DFT results

Fe2Li2NiO5 in C2/m, No. 12; r²SCAN+U; G-modulus 89 GPa; elastic modulus 222 GPa
N2TaTi in R-3m, No. 166; r2SCAN; G-modulus 165.1 GPa; elastic modulus 422 GPa
CaCu3O12Tc4 in Im-3, No. 204; r²SCAN+U+rVV10; G-modulus 99 GPa; elastic modulus 260 GPa
CrO7V2 in C2/c, No. 15; r2SCAN; G-modulus 88 GPa; elastic modulus 223 GPa
GeMn4 in C2/m, No. 12; r2SCAN; G-modulus 47 GPa; elastic modulus 117 GPa
LaPdSb3 in Pbcm; r²SCAN+rVV10; G-modulus 36 GPa; elastic modulus 94 GPa
B20 CoSi in P213; r2SCAN; G-modulus 132 GPa; elastic modulus 337 GPa
Fe7Nb3Zr2 in P-3m1, No. 164; PBEsol; G-modulus 69 GPa; elastic modulus 184 GPa
AlB3CoHO8 in P21/m, No. 11; r2SCAN; G-modulus 168 GPa; elastic modulus 407 GPa
LiCuMgCrO4 in Cm; r²SCAN+U; G-modulus 86 GPa; elastic modulus 218 GPa
CoFeInO4 in R3m, No. 160; r²SCAN+U; G-modulus 57 GPa; elastic modulus 153 GPa
C3Hf2Mn4Zn3 in Cmcm, No. 63; PBEsol; G-modulus 122 GPa; elastic modulus 302 GPa